Task: estimate the r2SCAN+U result for KCoO₂ (space group Pna2₁, orthorhombic).
Answer: magnetic moment per atom 0.00 μB per atom

Task: estimate the r2SCAN+U result for Ru₂VO₆ (space group P2₁/c, monoclinic) (remark: the magnetic order is undecided).
Answer: magnetic moment per atom 0.05 μB per atom

Task: estimate the r2SCAN+U result for CaCuO₂ (space group P6₁22, hexagonal).
Answer: magnetic moment per atom 0.00 μB per atom

Q: What does r2SCAN+rVV10 give for Ge₂Te (space group Pmma, orthorhombic)?
A: The magnetic moment per atom is 0.00 μB per atom.

Q: What does r²SCAN give for Zr3BN5 (space group P4/ncc)?
A: The magnetic moment per atom is 0.00 μB per atom.

Q: What does r²SCAN give for TaFe₃ (space group P4/mmm, tetragonal)?
A: The magnetic moment per atom is 1.29 μB per atom.

Q: What does r²SCAN give for PaSc₃Ir₄Sb₄ (space group P4̄3m, cubic)?
A: The magnetic moment per atom is 0.00 μB per atom.

Q: What does r²SCAN give for Sc₂ZrSnO₆ (space group R3, rhombohedral)?
A: The magnetic moment per atom is 0.00 μB per atom.

Q: What does r2SCAN+rVV10 give for Pt₂InGe (space group Pmmn, orthorhombic)?
A: The magnetic moment per atom is 0.00 μB per atom.

Task: estimate the r2SCAN+rVV10 result for CuSe (copper(II) selenide) (space group F4̄3m, cubic).
Answer: magnetic moment per atom 0.00 μB per atom

Q: What does r²SCAN give for Fe₃Sb (space group P6₃/mmc, hexagonal)?
A: The magnetic moment per atom is 2.04 μB per atom.

Q: What does r²SCAN give for Mn₂Au₃Si (space group P2₁, monoclinic) (remark: the magnetic order is undecided)?
A: The magnetic moment per atom is 1.11 μB per atom.